bare Ru(0001), Cl atom (bonded to 3 Ru of the surface) of the adsorbed product of the step MoCl5 → MoCl4* + Cl*, coverage 0.99 per nm² by r²SCAN on r²SCAN+rVV10 geometries (remark: the product may have lower forms) → Bader charge of Cl (ground state) -0.47 e, Bader charge of Cl (with the core hole, counting its charge) -0.02 e, adsorbate's gain of Bader electrons with the core hole (which overstates the charge transfer) 0.64
bare TiN(100) surface, Cl atom (bonded to Ti of the surface) of adsorbed atomic Cl, coverage 0.86 × 10¹⁴ cm⁻² by r²SCAN on r²SCAN+rVV10 geometries → Bader charge of Cl (ground state) -0.71 e, Bader charge of Cl (with the core hole, counting its charge) -0.02 e, adsorbate's gain of Bader electrons with the core hole (which overstates the charge transfer) 0.31
tetragonal Ru2Al3 [I4/mmm, no. 139], Cl_{i} defect, Cl at its preferred site, with 2 Al and 4 Ru in its coordination shell by r²SCAN → Bader charge of Cl -1.02 e, Bader volume of Cl 13.9 Å³
Mo(110)-(2×1) with 0.5 ML of O in threefold hollow sites, Cl atom (bonded to Ti, and to 3 Mo of the surface) of intact adsorbed TiCl4, coverage 0.89 × 10¹⁴ cm⁻² by r²SCAN on r²SCAN+rVV10 geometries (remark: partly dissociated, with a bond stretched by over 18%; at best metastable, as a reacted form is lower) → Bader charge of Cl (ground state) -0.60 e, Bader charge of Cl (with the core hole, counting its charge) -0.06 e, adsorbate's gain of Bader electrons with the core hole (which overstates the charge transfer) 0.57
(0001)-oriented 4H-SiC with a single OH attached to every outermost silicon atom, Cl atom (in ClMoO2; bonded to Mo) of the adsorbed product of the step O-H* + MoO2Cl2 → O-MoO2Cl* + HCl, coverage 1.02 × 10¹⁴ cm⁻² by r²SCAN on r²SCAN+rVV10 geometries (remark: an idealized termination; the product may have lower forms) → Bader charge of Cl (ground state) -0.55 e, Bader charge of Cl (with the core hole, counting its charge) 0.11 e, adsorbate's gain of Bader electrons with the core hole (which overstates the charge transfer) 0.22
bare Si(100), with buckled dimers (p(2×2)), Cl atom (bonded to Si, and to Si of the surface) of intact adsorbed Si2Cl6, coverage 0.85 per nm² by r²SCAN on r²SCAN+rVV10 geometries (remark: at best metastable, as a reacted form is lower) → Bader charge of Cl (ground state) -0.74 e, Bader charge of Cl (with the core hole, counting its charge) -0.09 e, adsorbate's gain of Bader electrons with the core hole (which overstates the charge transfer) 0.23
NiSi(010) (clean surface, Pnma indexing, b = shortest axis), Cl atom (bonded to Sn, and to Ni of the surface) of intact adsorbed SnCl4, coverage 0.89 × 10¹⁴ cm⁻² by r²SCAN on r²SCAN+rVV10 geometries (remark: the thin slab distorts; the surface is metastable, as it has a lower form; partly dissociated, with a bond stretched by over 18%; at best metastable, as a reacted form is lower) → Bader charge of Cl (ground state) -0.55 e, Bader charge of Cl (with the core hole, counting its charge) -0.01 e, adsorbate's gain of Bader electrons with the core hole (which overstates the charge transfer) 0.59
Si0.5Ge0.5(100) with Si–OH and Ge–H on every dimer, alternating sides along the dimer row, Cl atom (bonded to Mo; one of 2 alike) of intact adsorbed MoO2Cl2, coverage 0.82 × 10¹⁴ cm⁻² by r²SCAN on r²SCAN+rVV10 geometries (remark: one random arrangement of the alloy; at best metastable, as a reacted form is lower; less sure, as electrons probably drifted into a level that the hole pulls down) → Bader charge of Cl (with the core hole, counting its charge) 0.11 e, adsorbate's gain of Bader electrons with the core hole (which overstates the charge transfer) 0.31
bare Ir(111), Cl atom (bonded to Al, and to Ir of the surface; one of 2 alike) of intact adsorbed AlCl3, coverage 0.98 per nm² by r²SCAN on r²SCAN+rVV10 geometries → Bader charge of Cl (ground state) -0.62 e, Bader charge of Cl (with the core hole, counting its charge) -0.06 e, adsorbate's gain of Bader electrons with the core hole (which overstates the charge transfer) 0.52
bare NiAl(110) surface, Cl atom (bonded to Si) of intact adsorbed SiH3Cl, coverage 1.08 × 10¹⁴ cm⁻² by r²SCAN on r²SCAN+rVV10 geometries (remark: partly dissociated, with a bond stretched by over 18%; at best metastable, as a reacted form is lower) → Bader charge of Cl (ground state) -0.77 e, Bader charge of Cl (with the core hole, counting its charge) -0.08 e, adsorbate's gain of Bader electrons with the core hole (which overstates the charge transfer) 0.67
bare RuAl(110) surface, Cl atom (in ClSi; bonded to Si) of reacted SiH2Cl2 (split into ClSi (on Ru), 2 × H (on Ru) and Cl (on Al and Ru)), coverage 1.00 × 10¹⁴ cm⁻² by r²SCAN on r²SCAN+rVV10 geometries (remark: other products may be lower) → Bader charge of Cl (ground state) -0.74 e, Bader charge of Cl (with the core hole, counting its charge) -0.08 e, adsorbate's gain of Bader electrons with the core hole (which overstates the charge transfer) 0.89
SiO2(101) (α-cristobalite, single SiOH: 4.9 nm⁻²), Cl atom (in Cl4W; bonded to W; Cl-W 2.29 Å; one of 2 alike) of the adsorbed product of the step O-H* + WCl5 → O-WCl4* + HCl, coverage 0.61 × 10¹⁴ cm⁻² by r²SCAN on r²SCAN+rVV10 geometries (remark: the product may have lower forms) → Bader charge of Cl (ground state) -0.46 e, Bader charge of Cl (with the core hole, counting its charge) 0.11 e, adsorbate's gain of Bader electrons with the core hole (which overstates the charge transfer) 0.14